First-principles data

Zn+Si co-substituted Al0.75Sc0.25N in the zinc blende structure (cation site fractions: Zn 8.33%, Si 8.33%), zero stress, one Al28Sc12Si4Zn4N48 special quasirandom structure (SQS) by r²SCAN (remark: the same calculation in HSE06 missed its lab check) => calculated bandgap (counting any defect levels) 2.50 eV
wurtzite GaN (P63mc), Sn on Ga's site next to a vacancy of Ga, net spin 2 μB at charge 0 and 1 μB at charge -1 by r²SCAN (remark: the carrier moves to other atoms on the way, and a lower barrier may exist; such barriers missed their lab check, and real ones can be far lower) => non-radiative electron-capture barrier by Marcus theory, starting from charge state 0 0.57 eV
monoclinic ZrO2, Ga_Zr-V_O pair, charge +1, on the O site with 3 Zr at 2.05 to 2.16 Å, atom: Zr with 6 O at 2.04 to 2.24 Å, 2.2 Å from the defect by r²SCAN => ground-state partial charge on zirconium from Bader analysis 2.62 e, change in Zr Bader charge relative to the perfect crystal -0.05 e
amorphous oxide of Ga and Zn in the atomic ratio 1:5, O atom (of a hydroxyl; neighbours Zn at 1.98 Å (which has 4 O), Zn at 2.02 Å (4 O), Zn at 2.06 Å (4 O); H at 0.970 Å; 0.97 Å from the defect) at interstitial H (charge -1; as a hydroxyl; nearest metals Zn at 2.5 Å, Zn at 2.5 Å, Zn at 2.6 Å, Zn at 2.6 Å and Zn at 3.1 Å) by r²SCAN (remark: such values missed their lab check; a learned potential made the glass; metals trap two of the electrons, and in HSE06 such forms are almost never as stable as charge +1; includes a lasting rearrangement of the glass) => ¹⁷O quadrupolar coupling constant C_Q -6.81 MHz, η (EFG) 0.29
gas-phase reaction InBr3 + H2S → InBr2(SH) + HBr by ωB97M-V//PBE0-D3(BJ) (remark: not checked against measurements) => enthalpy of reaction at 298 K 36.9 kJ/mol, ΔG_rxn at 298 K and 1 bar 34 kJ/mol, ΔG_rxn at 500 K and 1 bar 32 kJ/mol, ΔG_rxn at 700 K and 1 bar 30 kJ/mol
beta-Ga2O3 (C2/m), interstitial H next to interstitial O, charge -1, C1 but nearly Cs symmetry, local vibrational mode: the 3rd highest of 5, a bend or wag of H across its bond to O by HSE06 at r²SCAN's lattice => harmonic frequency 1097 cm⁻¹
α-AlF3(01-12) with an added AlF3 monomer, ligand transfer F* + Al(CH3)3 → CH3* + AlF(CH3)2, which hands CH3 to the added Al atom (originally bonded to 5 F), 1.92 nm² surface cell by transition-state theory on ωB97M-V//r²SCAN+rVV10 (remark: r2SCAN+rVV10 missed its lab check on barriers; a higher saddle may lie on the way; much of the barrier may be the way back from a partly reacted state; the barrier may be largely the molecule's release from another site; the products lie above the transition state) => common logarithm of the reaction frequency per free site in s⁻¹ at 350 °C, gas supplied at 1 Torr 2.3, base-10 logarithm of the forward rate constant in s⁻¹ at 150 °C, with the adsorbed state as the initial state -3.2, base-10 logarithm of the forward rate constant in s⁻¹ at 250 °C, with the adsorbed state as the initial state 0.1, base-10 logarithm of the forward rate constant in s⁻¹ at 350 °C, with the adsorbed state as the initial state 2.4
isolated calcium atom on a free-standing hexagonal BN monolayer with a single nitrogen vacancy by r²SCAN+rVV10 (remark: not checked against measurements) => crossing barrier from the upper face to the lower face, with the landed adatom as initial state 3.52 eV, permeation barrier through the sheet from the lower side, relative to the adsorption site where the atom lands 3.52 eV